{"compound": "K4Br3Cl", "space_group": "Pm-3m", "method": "r²SCAN with spin–orbit coupling", "r2SCAN+SOC band gap [eV]": 5.16}